DFT results

With PET-OMat-S (machine-learned potential), we obtain for Mo2Ni (I4/mcm, #140) a ΔE_f of 0.1 eV per atom.